DFT results

| Formula | Symmetry | Case | Theory | Remark | Result |
|---|---|---|---|---|---|
| free-standing (011) slab of polar orthorhombic (Pca21) HfO$_2$ with 6 cation layers | - | [001] polar axis, 1×2 in-plane supercell, 1 extra O²⁻ on the positive surface and 1 missing from the negative surface per 74 Å² | r²SCAN+rVV10 | not checked against measurements | polar displacement ratio u$_{mid}$/u$_{bulk}$ (mid-film component along u$_{bulk}$) 127 %; abs. IP polar displacement, cations vs. anions, film center 0.282 Å; out-of-plane cation displacement relative to the anions at the slab centre (towards the positive face) 0.232 Å |
| AlN | - | vanadium on the Al site, neutral charge state, spin magnetic moment 2 μ$_B$ | DFT-r2SCAN | - | V self-force constant along the softest principal axis 14.8 eV/Å²; intermediate principal value of the onsite force-constant tensor Φ$_{ii}$ of the vanadium atom 22.2 eV/Å²; largest eigenvalue of the on-site force-constant matrix of V 22.2 eV/Å² |
| antipolar orthorhombic (Pbca) Hf0.5Zr0.5O2 with La on 12.5% of the cation sites, Si on 6.25% of the cation sites and compensating vacancies on 3.12% of the O sites | - | stress-free, one quasi-random Hf13Zr13La4Si2O62 cell | DFT (LDA) | not checked against measurements | ΔE vs. Pca2_1 -4.9 meV per formula unit |
| gas-phase reaction Ga(OAc)3 → Ga(OAc)2 + OAc | - | - | ωB97M(2)//PBE0-D3(BJ) | not checked against measurements | bond dissociation enthalpy at 298 K 454.4 kJ/mol |
| R-stacked bilayer of trigonal prismatic WSe$_2$ with the top-layer anions directly above the bottom-layer metal atoms | - | in-plane lattice strained -2% along both axes, site letters run upward, cations lowercase and anions uppercase | rev-vdW-DF2 with spin-orbit coupling | not checked against measurements | energy difference between the two topmost valence bands at K 53 meV; atom-averaged electrostatic potential of the upper layer minus that of the lower layer -42.2 mV |
| amorphous InGaO_x (In/Ga = 1/1) | - | 14 O atoms (those within 4 Å of the defect) at an O vacancy holding one H (charge +1; as H on metal; the missing O was bonded to 4 In; nearest metals In at 2.2 Å, In at 2.3 Å, In at 2.4 Å, In at 2.5 Å and In at 3.7 Å) | DFT-r2SCAN | not checked against measurements; a learned potential made the glass; without the cell's charged background, about 0.2 eV higher per unit of positive charge | average initial-state O 1s core-level binding energy shift relative to the same atoms in the defect-free structure 0.08 eV |
| the reaction cyclo[CCCHCHCHCH]* → CHCHCHCHCC* on Mo/N-terminated β-Mo2N(001) | - | - | harmonic transition-state theory on r²SCAN+rVV10//rev-vdW-DF2 | the same calculation in rev-vdW-DF2 missed its lab check on barriers | lg(k$_{fwd}$/s⁻¹) at 200 °C -1.2; lg(k$_{fwd}$/s⁻¹) at 300 °C 1.3; lg(k$_{fwd}$/s⁻¹) at 400 °C 3.1; log10 k$_r$ (s⁻¹) for the reverse reaction at 300 °C 3.1 |
| Si | - | (Ga$_{Si}$ + In$_{Si}$) complex, charge -1, spin 1/2, about C3v symmetry, nucleus: Si with 4 Si at 2.35 to 2.36 Å, 3.65 Å from the atom with the most spin, mean of 3 alike | DFT-HSE06 | the isotropic part lacks core polarization | smallest-magnitude principal value of the ²⁹Si hyperfine tensor -20.2 MHz; ²⁹Si hyperfine parameter A$_2$ (principal values ordered by magnitude) -21.0 MHz; silicon-29 hyperfine interaction along the principal axis of strongest coupling -32.2 MHz |
| one N atom replacing one O atom in amorphous In-Ga-Zn oxide (In:Ga:Zn atomic ratio 1:4:1) | - | O site, pre-defect bonds 1.87/2.10 Å to Ga and 2.18 Å to In, E$_F$ = E$_C$, vs. ½N$_2$ and ½O$_2$ | HISS | a learned potential made the glass; not checked against measurements, and a related check on crystals missed; a single hole may be bound too weakly; one site in one model | formation energy at charge 0 4.29 eV |
| H interstitial in amorphous In-Zn-O (In:Zn = 5:1) | - | sample #7, 174 atoms | DD-PBE0 | a learned potential made the glass; the activation energy is too high, to judge by measurements | migration energy for long-range transport measured from the global-minimum site, charge state +1 1.34 eV |
| the gas-phase reaction Sc(OMe)3 → ScH(OMe)2 + HCHO | - | - | r²SCAN-D4//PBE0-D3(BJ) | not checked against measurements | ΔrH(298 K) 277.3 kJ/mol |
| Al vacancy on Zr-terminated P6/mmm Zr4Al3(10-10) | - | bulk-terminated, minimum-surface-energy termination | RPBE | the same calculation in r2SCAN missed its lab check on pure metals' adatoms; its lowest form is Zr vacancy plus Zr on Al's site; uses lower magnetic states in which it wasn't relaxed | hopping barrier along [001] 2.23 eV; total activation energy of diffusion (E$_{form}$ + E$_{mig}$) in the [001] direction, stoichiometric crystal at 300 °C 3.01 eV; migration barrier along [001] relative to the lowest metastable state on the path 2.04 eV; migration barrier across [001] 1.01 eV; E$_a$ of diffusion ⊥ [001], formation energy included, stoichiometric crystal at 300 °C 1.79 eV; transition-state energy above the lowest-lying metastable state on the migration path across [001] 0.82 eV |
| V_Ga–O_N defect pair at the 180° domain wall on the (21$\bar{3}$0) plane of wurtzite GaN | - | IDB* structure, kink-kink separation 2.5 cells, kink-mediated wall motion using the existing kinks, charge q = -2, defect at (0.333, 0.667, 0) + (-0.333, 0.333, 0) in nonpolar-parent fractional coordinates, areal density 1/(87 Å²) on the wall | LDA on r²SCAN+rVV10 geometries | not checked against measurements | intrinsic domain-wall motion barrier (no defect) for the same wall area 1.146 eV |
| Mo(110) with 3.6 Cl/nm² on the terrace | - | etch step *MoO2 + *Cl → MoO2Cl(g) (the Mo is an adatom, and takes Cl from the terrace), 1.12 nm² surface cell | RPBE//r²SCAN+rVV10 | not checked against measurements | ΔE$_r$ for forming the adsorbed products, before they desorb 0.05 eV; reaction energy to the adsorbed product in its lowest form found 0.02 eV |
| amorphous oxide with a metal composition of In:Ga:Zn = 10:1:1 | - | O atom (neighbours Zn at 2.00 Å (which has 4 O), Zn at 2.08 Å (5 O), In at 2.11 Å (4 O), In at 2.15 Å (4 O); 2.41 Å from the defect) at an O vacancy holding one H (charge +1; as H on metal; the missing O was bonded to 4 In; nearest metals In at 2.2 Å, In at 2.2 Å, In at 2.5 Å, In at 3.1 Å and Zn at 3.4 Å) | LAK ΔSCF on r²SCAN geometries | not checked against measurements; a learned potential made the glass; without the cell's charged background, about 0.2 eV higher per unit of positive charge | O 1s chemical shift in binding energy, referenced to the average of all O sites in the defect-free film 0.59 eV |
| ZnO | - | Li$_{i}$ defect, charge +1, atom: Zn with 4 O at 1.90 to 2.05 Å and 1 Li at 2.40 Å, 2.4 Å from the defect | DFT-r2SCAN | - | net Bader charge on Zn in the ground state 1.25 e; Bader charge difference Δq of Zn (defective minus pristine crystal) -0.02 e |
| gaseous MoCl4⁻ | - | quartet, anion of: molybdenum tetrachloride | ωB97X-D3(BJ) | - | distance from central Mo to ligand Cl 2.333 Å; min ∠Cl-Mo-Cl 92 degrees; largest chlorine–molybdenum–chlorine bond angle 119 degrees |
| gas-phase silyl group transfer between MoCl$_4$ and SiH$_4$ producing Mo(SiH$_3$)Cl$_3$ and HCl | - | - | ωB97M-V//ωB97X-D3(BJ) | not checked against measurements | reaction enthalpy ΔH$_r$ (298 K) 74.9 kJ/mol; Gibbs free energy of the products relative to the reactants at 100 °C and 1 bar 69.3 kJ/mol; Gibbs free energy of the products relative to the reactants at 200 °C and 1 bar 67.6 kJ/mol; Gibbs free energy of the products relative to the reactants at 300 °C and 1 bar 65.8 kJ/mol; Gibbs free energy of the products relative to the reactants at 400 °C and 1 bar 63.9 kJ/mol |
| one Fe atom on a free-standing octahedral (1T) PtSe$_2$ monolayer missing one Se atom from the upper face and a nearest Se atom from the lower face | - | - | r²SCAN+rVV10 | this method missed its lab check | E$_b$ at the lowest-energy site, relative to the free atom (positive = bound) 4.88 eV; penetration transition-state energy vs. free atom -4.03 eV; formation energy at the most stable site, referenced to bulk Fe 0.01 eV; energy of the penetration transition state referenced to bulk Fe 0.85 eV; relative energy of the deepest site (zero: adatom on pristine sheet) -2.71 eV; energy relative to an adatom on the pristine sheet at the transition state for passing through -1.86 eV |
| amorphous In-Ga-Zn oxide (In:Ga:Zn = 5:1:6) | - | O atom (bonded to 1 In, 1 Ga and 1 Zn; to 2 In, 1 Ga and 1 Zn without the defect; 2.68 Å from the defect) at an O vacancy (charge +2; the missing O was bonded to 2 In and 1 Ga; nearest metals In at 2.2 Å, Ga at 2.5 Å, Zn at 3.2 Å, Zn at 3.3 Å and In at 3.3 Å) | DFT-r2SCAN | such values missed their lab check; a learned potential made the glass; includes a lasting rearrangement of the glass | ¹⁷O quadrupole coupling constant (C_Q) 4.59 MHz; η (EFG) 0.82 |
| WC | P$\bar{6}$m2, hexagonal | manganese impurity atoms dissolved, chemical potentials bounded by the elemental phases or spontaneous vacancy formation, competing compounds not considered | DFT-r2SCAN | not checked against measurements | activation energy for interstitial diffusion at equilibrium under W-rich conditions, referenced to the most stable site 8.43 eV; activation energy for interstitial diffusion at equilibrium under C-rich conditions, referenced to the most stable site 8.89 eV |
| Al(NMe2)3 adsorbed on bare Rh(111) | - | associative (non-dissociative) adsorption at 1.01 nm⁻² | r²SCAN+rVV10 | - | shortest Al(adsorbate)-Rh(surface) bond length 2.50 Å; shortest N(adsorbate)-Rh(surface) bond length 2.22 Å; largest change in d(Al–N) from the free to the adsorbed molecule 0.122 Å; largest change in d(C–N) from the free to the adsorbed molecule 0.021 Å |
| atomic Au on single-layer graphene (isolated adatom) | - | - | DFT-PBEsol | the same calculation in r2SCAN+rVV10 missed its lab check on metal adatoms | adatom adsorption energy, E$_{ads}$ = E(slab+atom) − E(slab) − E(atom) -0.408 eV |
| alpha-quartz SiO$_2$ | P3$_2$21, trigonal | (B$_{Si}$ + Na$_{i}$) complex, charge +1, C1 symmetry, local vibrational mode: the 3rd highest of 4, in a phonon gap | DFT-r2SCAN | its lab check passed, but had no case like this | Δω$_{harm}$ (¹¹B→¹⁰B at defect B) 4.7 cm^-1 |